When Sr-doped monoclinic Hf0.5Zr0.5O2 (P21/c) with Sr on 6.25% of cation sites and charge-compensating vacancies on 3.12% of O sites (clamped to the polar phase's (111) plane at +2% biaxial strain, in its own lowest orientation, one quasi-random Hf15Zr15Sr2O62 cell) is calculated with HSE06 on r2SCAN+rVV10 geometries (remark: not checked against measurements), the energy relative to the polar Pca21 film is -1.1 meV per formula unit.
We ran r2SCAN meta-GGA on an In atom (neighbours O at 2.02, 2.03, 2.12, 2.15 and 2.44 Å; nearest metal In at 3.17 Å; 4.7 Å from the defect) at an O vacancy holding one H (charge 0; as H on metal; the missing O was bonded to 2 In and 2 Zn; nearest metals Zn at 1.8 Å, In at 2.1 Å, Zn at 2.5 Å, In at 2.5 Å and Zn at 3.7 Å) in amorphous In-Ga-Zn oxide (In:Ga:Zn = 3:1:1) (remark: a learned potential made the glass; it may ionize in a larger cell; this form is never the stable one in HSE06) and found that its net s spin on the atom (in its PAW sphere) is 0.004 electrons, its net p spin on the atom (in its PAW sphere) is 0.003 electrons and its net d spin on the atom (in its PAW sphere) is 0.001 electrons.
We ran RPBE ΔSCF on r2SCAN+rVV10 geometries on an O atom (bonded to O, and to 2 Cu of the surface; one of 2 alike) of intact adsorbed O2 on bare Cu(100) (coverage 0.99 per nm²) and found that its core-level O 1s binding energy (from the Fermi level, calibrated to one measured line) is 530.49 eV.
We ran GGA-PBEsol on the band of the C-H stretch of CH3 bonded to O (the 3rd highest in wavenumber of 3 such; one mode per cell) at the reacting site before the step OMe* + H* → MeOH (earlier: MeOH dissociates at a bond to H) on clean Ir(111) surface (1.0 nm² cell) (remark: not checked against measurements) and found that its infrared intensity (per cell, field normal to the surface) is 9.8 km/mol.
We ran ωB97M-V//ωB97X-D3(BJ) on the gas-phase dissociative electron attachment e⁻ + Co(vtms)(CO)2(NO) → Co(vtms)(CO)2 + NO⁻ (vtms: vinyltrimethylsilane) (remark: not checked against measurements; spin-contaminated) and found that its thermochemical threshold energy at 0 K is 0.98 eV.
We ran optB88-vdW on rev-vdW-DF2 geometries on an ordered monolayer of the carboxylic acid C7H6O2 (R-COOH → RCOO* + ½ H2, R = phenyl) on bare Ti(0001) surface (4.49 molecules per nm², 2 per cell) (remark: not checked against measurements; r2SCAN+rVV10's magnetism here may be an artefact; a carboxylate has bent over, and binds through its carbon too; without spin, though the layer may be magnetic) and found that its reaction energy per molecule (from the uncoated surface and the gas, negative if favourable) is -5.43 eV.
When SiCl4 adsorbed on Ni/Si-terminated NiSi(111) precovered with 1.9 dmap per nm² (1.54 nm² cell, dmap: 1-dimethylamino-2-propoxide) is calculated with rev-vdW-DF2 (remark: the layer has a lower arrangement that the search missed), the net Bader charge on the adsorbate is -0.05 e, the work function change on adsorption is 0.21 eV and the highest harmonic wavenumber of the adsorbate is 599 cm-1.
When the etch step CH3Cl(g) → CH3 (on 1 Ge) + Cl (on 1 Si) (CH3Cl breaking its C-Cl bond) on clean Si0.5Ge0.5(100)-p(2×2) with buckled dimers (1.22 nm² cell) is calculated with r2SCAN+rVV10 (remark: not checked against measurements; one random arrangement of the alloy), the adsorption energy before reaction (negative if bound) is -0.65 eV and the reaction energy (from the separated reactants to the product) is -2.81 eV.
When Cl elimination from adsorbed SiH3Cl to adsorbed SiH3 on Si-terminated IrSi(011) (lattice axes b < a < c) carrying 7.6 preadsorbed Si/nm² (1.57 nm² cell) is calculated with r2SCAN+rVV10//rev-vdW-DF2 (remark: not checked against measurements; the surface itself rearranges), the reaction energy (each species adsorbed separately) is -1.17 eV.
When a surface C atom (bonded to 3 H, and to C of the adsorbate; 1.0 Å above the adsorbate-free surface's top heavy atom) beside reacted EtCOOH (turned into C4H9O2 (with CH3 from the slab, on Si)) on amorphous SiO2 slab with 2.1 –OSiMe3/nm² and 2.1 OH/nm² on its surface (coverage 0.69 per nm²) is calculated with r2SCAN on r2SCAN+rVV10 geometries (remark: one small patch, and a learned potential made the glass; the surface is metastable, as it has a lower form; other products may be lower), the Bader charge of C (ground state) is 0.02 e and the Bader charge of C (with the core hole, counting its charge) is -1.14 e.
We ran HSE06 hybrid DFT on a lanthanum–aluminum defect pair (La_Zr–Al_Zr) in monoclinic zirconia (space group P2_1/c, monoclinic) (charge -1, spin 1/2, about C1 symmetry, nucleus: Zr with 7 O at 2.02 to 2.34 Å, 3.62 Å from the atom with the most spin) (remark: this charge is never the stable one; the isotropic part is numerically unsure by about 3 MHz; the isotropic part lacks core polarization) and found that its principal ⁹¹Zr hyperfine value (smallest in size) is 1.75 MHz, its principal ⁹¹Zr hyperfine value (middle in size) is 4.39 MHz and its principal ⁹¹Zr hyperfine value (largest in size) is 4.82 MHz.
When SiHCl2 on the Si-terminated TiSi2(111) slab (Strukturbericht C54, initial I adatom density 5.9 per nm²) (1.36 nm² cell) is calculated with rev-vdW-DF2 (remark: the surface itself rearranges; an adsorbed state may be short-lived; the layer has a lower arrangement that the search missed), the shortest bond from adsorbate Si to surface Si is 2.42 Å, the longest Cl-Si bond length within the adsorbate is 2.08 Å and the Si-H bond length within the adsorbate is 1.49 Å.
When an O atom (bonded to 4 Zn at 1.99 to 2.03 Å) in amorphous indium gallium zinc oxide with an atomic ratio of In:Ga:Zn = 2:1:3 (defect-free, quenched sample 6) is calculated with r2SCAN with semicore states (remark: such values missed their lab check; a learned potential made the glass), the quadrupole coupling C_Q of ¹⁷O is -2.89 MHz.
We ran DFT-LDA on a (110)-oriented BaTiO3/BaSnO3 perovskite superlattice (1 and 1 cation planes in turn, stress-free, space group P4mm, pseudocubic axes a ≤ b, single domain at 0 K and fixed strain) (remark: the same calculation in r2SCAN+rVV10 missed its lab check) and found that its permittivity between fields of ±1 MV/cm (normal to the layers) is 29.8, its polarization induced by 1 MV/cm (normal to the layers) is 2.55 μC/cm² and its energy density stored at 1 MV/cm (normal to the layers) is 1.28 J/cm³.
When Cl_i diffusion in titanium carbide (TiC) (space group Fm-3m, cubic) (at rest Cl takes a site of C and pushes that atom out) is calculated with PBEsol on rescaled r2SCAN geometries (remark: not checked against measurements; the lowest interstitial has a host atom off its site, which may take a high barrier to reach; the small cell strains the saddle, raising its energy; a lower path may have been missed), the migration barrier for diffusion in three dimensions (without zero-point energy) is 5.61 eV and the migration barrier for diffusion in three dimensions (with zero-point energy from r2SCAN) is 5.59 eV.
When a shorted metal-ferroelectric-metal structure of Pca2_1 Hf0.5Zr0.5O2(001) with Mo(110) as top and bottom electrodes (8 cation planes thick, ordered alloy, bcc Mo strained to fit the film, abrupt single-domain model, polarization counted from cubic fluorite, with Sr in place of all the outermost cations and 1 O removed for each outermost cation at its top interface) is calculated with TASK on r2SCAN+rVV10 geometries (remark: not checked against measurements), the difference between the polarities in the two interfaces' mean electron barrier (polarized up minus down) is 0.38 eV.
When the gas-phase oxidative addition of N2H4 to RhH(CO)3 to form RhH(NH2)2(CO)3 is calculated with ωB97X-D3(BJ) (remark: spin-contaminated), the activation entropy at 298 K and 1 bar (from separated reactants, singlet path) is -124.0 J/(mol K) and the zero-point contribution to the activation enthalpy (from separated reactants, singlet path) is -9.5 kJ/mol.
We ran LAK on r2SCAN geometries on an O atom (bonded to 4 Zn; 3.91 Å from the defect) at interstitial H (charge +1; as a hydroxyl; nearest metals Zn at 2.5 Å, Zn at 2.5 Å, Ga at 2.7 Å, Zn at 2.9 Å and Zn at 3.3 Å) in amorphous Ga-Zn mixed oxide with a molar Ga-to-Zn ratio of 1:5 (remark: such values missed their lab check; a learned potential made the glass) and found that its quadrupole coupling C_Q of ¹⁷O is 2.20 MHz.
When one impact of a neutral 25 eV N atom on two-dimensional MoS2 monolayer (incident along the normal, on a line that passes 1.44 Å from S at the top and 1.89 Å from S at the top, slab at 0 K) is calculated with r2SCAN molecular dynamics (remark: not checked against measurements; one trajectory, not a mean), the number of the slab's bonds left broken is 0.00.
When polar orthorhombic (Pca21) ZrO2 with Ti on 12.5% of the cation sites (clamped to the polar phase's (111) plane at 0% biaxial strain, in its own lowest orientation, one quasi-random Zr28Ti4O64 cell) is calculated with r2SCAN+rVV10, the effective coordination number of Ti is 5.8, the mean bond length of Ti is 2.003 Å, the effective coordination number of Zr is 6.7, the mean bond length of Zr is 2.139 Å, the effective coordination number of O is 3.3 and the mean bond length of O is 2.117 Å.
When a Cl atom (in Cl4Ta; bonded to Ta) of reacted TaCl5 (split into Cl4Ta (on Ga and O) and Cl (on Ga)) on bare β-Ga2O3(010) (coverage 0.73 per nm²) is calculated with PBEsol ΔSCF on r2SCAN+rVV10 geometries (remark: its lab check passed, but had no case like this; the surface is metastable, as it has a lower form; other products may be lower), the core-level Cl 2p3/2 binding energy (from the vacuum level of the adsorbate-free surface, calibrated to one measured line) is 204.45 eV.
We ran r2SCAN meta-GGA on a hydrogen–vacancy defect pair (H_i–Va_O) in hexagonal germanium dioxide (charge +1, C1 symmetry, local vibrational mode: the 2nd highest of 4, a bend or wag of H across its bond to O) and found that its harmonic wavenumber is 1262 cm-1 and its harmonic wavenumber (¹⁸O in place of ¹⁶O at an O 1.00 Å from the defect's H) is 1257 cm-1.
We ran r2SCAN on HSE06 geometries on a zirconium–chlorine defect pair (Zr_Al–Cl_O) in sapphire (alumina) (charge 0, spin 1, about C1 symmetry, nucleus: Cl with 3 Al at 2.11 to 2.26 Å and 1 Zr at 2.35 Å, part of the defect, 2.35 Å from the atom with the most spin) (remark: the ground state is unsure; the isotropic part lacks core polarization; in a test radical the isotropic part was over 25% off the all-electron value) and found that its isotropic ³⁵Cl hyperfine coupling a is -4.30 MHz and its axial ³⁵Cl hyperfine coupling b (A∥ = a + 2b) is 1.37 MHz.
When the oxidation of the Ge–Si bond in SiGe (modeled by the cluster GeH2(OH)-SiH3) by H2O2 combined with NH3 in aqueous solution (3 further explicit waters, etchant at 1 mol/L, its parts already together, multistep oxidation) is calculated with ωB97M-V/SMD//B3LYP-D4 (remark: this method missed its lab check; ωB97M-V's barriers for Ge and SiGe are far above those from measured etch rates), the gas-phase electronic part of the Gibbs energy barrier at 25 °C is 27.3 kJ/mol, the continuum solvation part of the Gibbs energy barrier at 25 °C is -20.2 kJ/mol, the zero-point part of the Gibbs energy barrier at 25 °C is 7.2 kJ/mol, the thermal enthalpy part of the Gibbs energy barrier at 25 °C is -1.5 kJ/mol and the entropic (-TΔS) part of the Gibbs energy barrier at 25 °C is 57.4 kJ/mol.